Q: What does r2SCAN give for orthorhombic K$_3$Bi$_2$O$_2$F$_5$ (Cmc2$_1$)?
A: The density is 4.79 g/cm³, the energy above competing phases is 57 meV/atom and the cohesive energy is 3.81 eV/atom.

Q: What does r2SCAN+U give for tetragonal LiMn$_2$FeO$_4$ (I-42m)?
A: The density is 4.04 g/cm³.